First-principles data

hexagonal Zn2In3 in P63/mmc, No. 194, neutral antisite In on the Zn sublattice, 30-atom supercell by HSE06 → density of states within about 0.4 eV of the Fermi level 0.325 states/eV per atom